amorphous 1:1:2 indium-gallium-zinc oxide, O atom (bonded to 1 In and 2 Ga; 3.05 Å from the defect) at an O vacancy holding two H (charge +2; as one H on metal and a hydroxyl; the missing O was bonded to 1 In, 1 Ga and 2 Zn; nearest metals In at 2.0 Å, Zn at 2.2 Å, Zn at 2.4 Å, Ga at 2.6 Å and Zn at 3.5 Å) by LAK on r2SCAN geometries (remark: such values missed their lab check; a learned potential made the glass; includes a lasting rearrangement of the glass) => ¹⁷O quadrupolar coupling constant C_Q 5.31 MHz
amorphous 2:1:1 indium-gallium-zinc oxide, H atom (neighbours Zn at 1.65 Å (which has 3 O), In at 2.04 Å (5 O); nearest O at 2.78 and 2.94 Å) at an O vacancy holding one H (charge +1; as H on metal; the missing O was bonded to 1 In, 1 Ga and 1 Zn; nearest metals Zn at 1.7 Å, In at 2.1 Å, Ga at 2.5 Å, Ga at 3.0 Å and Zn at 3.6 Å) by LAK on r2SCAN geometries (remark: such values missed their lab check, which had only other elements; a learned potential made the glass; includes a lasting rearrangement of the glass) => quadrupolar coupling C_Q(²H) 0.059 MHz, electric field gradient asymmetry parameter 0.29